Calculated properties

The reaction Si-O + HBr → Si-Br + H-O of one molecule with one Si-O bond in amorphous Si4O5N2 (at one 1.64 Å bond picked as typical, with the attacked Si bonded to 3 O and 1 N, and the leaving O to 2 Si at an angle of 117° to the bond) was studied in transition-state theory on r2SCAN+rVV10 (remark: not checked against measurements; a learned potential made the glass; rough, as the saddle's unstable mode wasn't resolved; no tunnelling or back reaction), where its log10 prefactor (s⁻¹, incl. ZPE term, 25 °C) equals 12.0, its log10 of the reaction rate constant k in s⁻¹ at 400 °C, starting from the molecular precursor state beside the bond equals 4.2, its log10(r/s⁻¹) for the per-bond rate r at 400 °C and an equilibrium gas pressure of 1 bar equals -13.9, its log10 prefactor (s⁻¹, incl. ZPE term, 400 °C) equals 11.9, its log10 of the reaction rate constant k in s⁻¹ at 900 °C, starting from the molecular precursor state beside the bond equals 7.5 and its log10(r/s⁻¹) for the per-bond rate r at 900 °C and an equilibrium gas pressure of 1 bar equals -6.0.
The reaction P=O + HCl → P(Cl)-OH of one molecule with one P=O bond in B/P co-doped amorphous silica (3 B and 2 P per 14 Si, Si$_{28}$B$_6$P$_4$O$_{75}$ supercell) (at one 1.45 Å bond picked as typical, with the attacked P bonded to O at 1.45, O at 1.56, O at 1.56 and O at 1.58 Å, and the double bond's O to 1 P) was studied in transition-state theory on r2SCAN+rVV10 (remark: not checked against measurements; the glass is a bond-switching model; rough, as the saddle's unstable mode wasn't resolved; no tunnelling or back reaction), where its log10 prefactor (s⁻¹, incl. ZPE term, 25 °C) equals 10.9, its log10 of the reaction rate constant k in s⁻¹ at 400 °C, starting from the molecular precursor state beside the bond equals 2.1, its log10 prefactor (s⁻¹, incl. ZPE term, 400 °C) equals 11.4, its log10 of the reaction rate constant k in s⁻¹ at 900 °C, starting from the molecular precursor state beside the bond equals 6.2 and its log10 prefactor (s⁻¹, incl. ZPE term, 900 °C) equals 11.5.
Within transition-state theory on r2SCAN+rVV10, the reaction As-As + H2 → As-H + H-As of one molecule with one As-As bond in amorphous As2Se3 (at one 2.54 Å bond picked for a low transition state, with the attacked As bonded to 2 Se and 1 As, and the leaving As to 2 Se and 1 As at angles of 84° and 99° to the bond) (remark: not checked against measurements; a learned potential made the glass; other bonds change too; rough, as the saddle's unstable mode wasn't resolved; the gap nearly closes, so one determinant may be unreliable; no tunnelling or back reaction) is found to have a log10 prefactor (s⁻¹, incl. ZPE term, 25 °C) of 11.9, a log10 of the reaction rate constant k in s⁻¹ at 400 °C, starting from the molecular precursor state beside the bond of -2.3, a log10(r/s⁻¹) for the per-bond rate r at 400 °C and an equilibrium gas pressure of 1 bar of -7.0, a log10 prefactor (s⁻¹, incl. ZPE term, 400 °C) of 11.9, a log10 of the reaction rate constant k in s⁻¹ at 900 °C, starting from the molecular precursor state beside the bond of 3.7 and a log10(r/s⁻¹) for the per-bond rate r at 900 °C and an equilibrium gas pressure of 1 bar of -0.8.